Ca3Ru4Ge4 (#217) by r2SCAN => elongation of the Wulff shape 1, equilibrium morphology flatness 1, average surface energy γ_avg of the Wulff particle 1.41 J/m², E_form (5 nm NP) -0.345 eV/atom, sphericity of the Wulff shape 0.98, area fraction of {100} facets in the Wulff shape 0.0 %
MnNi2 (#141) by r2SCAN => elongation of the Wulff shape 1, equilibrium morphology flatness 1.04, average surface energy γ_avg of the Wulff particle 2.205 J/m², E_form (5 nm NP) 0.006 eV/atom, sphericity of the Wulff shape 0.96
Fe14CoGa (#65) by r2SCAN => elongation of the Wulff shape 1.01, equilibrium morphology flatness 1.016, average surface energy γ_avg of the Wulff particle 2.47 J/m², E_form (5 nm NP) 0.163 eV/atom, sphericity of the Wulff shape 0.97
BiCo2O6 (#162) by r2SCAN => elongation of the Wulff shape 1, equilibrium morphology flatness 1.52, average surface energy γ_avg of the Wulff particle 0.874 J/m², E_form (5 nm NP) -1.023 eV/atom, sphericity of the Wulff shape 0.91
Nb8Os (#139) by r2SCAN => elongation of the Wulff shape 1, equilibrium morphology flatness 1.03, average surface energy γ_avg of the Wulff particle 2.505 J/m², E_form (5 nm NP) 0.205 eV/atom, sphericity of the Wulff shape 0.96
AgTe2 (Pa-3) by r2SCAN+rVV10 => elongation of the Wulff shape 1, equilibrium morphology flatness 1, average surface energy γ_avg of the Wulff particle 0.358 J/m², E_form (5 nm NP) 0.059 eV/atom
CuV6O15 (#1) by r2SCAN => elongation of the Wulff shape 1.2, equilibrium morphology flatness 1.66, fraction of the Wulff shape covered by the predominant {hkl} family 46 %, average surface energy γ_avg of the Wulff particle 0.476 J/m², E_form (5 nm NP) -2.323 eV/atom, sphericity of the Wulff shape 0.83
Ni3CdN (#221) by r2SCAN => elongation of the Wulff shape 1, equilibrium morphology flatness 1, fraction of the Wulff shape covered by the predominant {hkl} family 40 %, average surface energy γ_avg of the Wulff particle 1.588 J/m², E_form (5 nm NP) 0.040 eV/atom, sphericity of the Wulff shape 0.94
Zr2IrAl3 (#194) by r2SCAN => elongation of the Wulff shape 1.18, equilibrium morphology flatness 1, average surface energy γ_avg of the Wulff particle 1.882 J/m², E_form (5 nm NP) -0.588 eV/atom, sphericity of the Wulff shape 0.96
ScNb2Al4 (I4/mmm) by r2SCAN => elongation of the Wulff shape 1, equilibrium morphology flatness 1.07, fraction of the Wulff shape covered by the predominant {hkl} family 26 %, average surface energy γ_avg of the Wulff particle 1.93 J/m², E_form (5 nm NP) -0.174 eV/atom, sphericity of the Wulff shape 0.97
CoNi6Al (#123) by r2SCAN => elongation of the Wulff shape 1, equilibrium morphology flatness 1.01, average surface energy γ_avg of the Wulff particle 2.25 J/m², E_form (5 nm NP) -0.008 eV/atom, sphericity of the Wulff shape 0.93
Ba3Nb5O15 (#127) by r2SCAN => elongation of the Wulff shape 1, equilibrium morphology flatness 1.05, average surface energy γ_avg of the Wulff particle 1.057 J/m², E_form (5 nm NP) -3.003 eV/atom, sphericity of the Wulff shape 0.93
SrLaNiO4 (#107) by r2SCAN => elongation of the Wulff shape 1, equilibrium morphology flatness 1.255, fraction of the Wulff shape covered by the predominant {hkl} family 33 %, average surface energy γ_avg of the Wulff particle 1.13 J/m², E_form (5 nm NP) -2.534 eV/atom, sphericity of the Wulff shape 0.92
Ca3LaO4 (#12) by r2SCAN => elongation of the Wulff shape 1.02, equilibrium morphology flatness 1.083, average surface energy γ_avg of the Wulff particle 0.70 J/m², E_form (5 nm NP) -3.004 eV/atom, sphericity of the Wulff shape 0.89
Ba3Ge2N2 (#11) by r2SCAN => elongation of the Wulff shape 1.29, equilibrium morphology flatness 1.01, fraction of the Wulff shape covered by the predominant {hkl} family 23 %, average surface energy γ_avg of the Wulff particle 0.62 J/m², E_form (5 nm NP) -0.631 eV/atom, sphericity of the Wulff shape 0.94
Si3C (#115) by r2SCAN => elongation of the Wulff shape 1.03, equilibrium morphology flatness 1, fraction of the Wulff shape covered by the predominant {hkl} family 95 %, average surface energy γ_avg of the Wulff particle 0.78 J/m², E_form (5 nm NP) 0.361 eV/atom, sphericity of the Wulff shape 0.87
NbW2B4 (#71) by r2SCAN => elongation of the Wulff shape 1.09, equilibrium morphology flatness 1.06, average surface energy γ_avg of the Wulff particle 2.28 J/m², E_form (5 nm NP) -0.345 eV/atom, sphericity of the Wulff shape 0.90
B2 RhAl (#221) by r2SCAN => elongation of the Wulff shape 1, equilibrium morphology flatness 1, average surface energy γ_avg of the Wulff particle 2.01 J/m², E_form (5 nm NP) -0.950 eV/atom, sphericity of the Wulff shape 0.92
Er2Mg3Ru (#123) by r2SCAN+rVV10 => elongation of the Wulff shape 1, equilibrium morphology flatness 1.323, fraction of the Wulff shape covered by the predominant {hkl} family 33 %, average surface energy γ_avg of the Wulff particle 1.23 J/m², E_form (5 nm NP) -0.037 eV/atom, sphericity of the Wulff shape 0.94
MgCo4P12O36 (#1) by r2SCAN => elongation of the Wulff shape 1.13, equilibrium morphology flatness 1.67, fraction of the Wulff shape covered by the predominant {hkl} family 34 %, average surface energy γ_avg of the Wulff particle 0.727 J/m², E_form (5 nm NP) -2.080 eV/atom, sphericity of the Wulff shape 0.84
Y6SbS4 (#63) by r2SCAN => elongation of the Wulff shape 1.13, equilibrium morphology flatness 1.079, fraction of the Wulff shape covered by the predominant {hkl} family 50 %, average surface energy γ_avg of the Wulff particle 0.83 J/m², E_form (5 nm NP) -1.742 eV/atom, sphericity of the Wulff shape 0.87
HfBeSi (P63/mmc) by r2SCAN => elongation of the Wulff shape 1, equilibrium morphology flatness 1.05, average surface energy γ_avg of the Wulff particle 2.153 J/m², E_form (5 nm NP) -0.442 eV/atom, sphericity of the Wulff shape 0.93
Mn5Fe5Si6 (#38) by r2SCAN => elongation of the Wulff shape 1.02, equilibrium morphology flatness 1.09, average surface energy γ_avg of the Wulff particle 1.989 J/m², E_form (5 nm NP) -0.155 eV/atom, sphericity of the Wulff shape 0.97
NaBa2OsO6 (Fm-3m) by r2SCAN => elongation of the Wulff shape 1, equilibrium morphology flatness 1, average surface energy γ_avg of the Wulff particle 0.749 J/m², E_form (5 nm NP) -2.123 eV/atom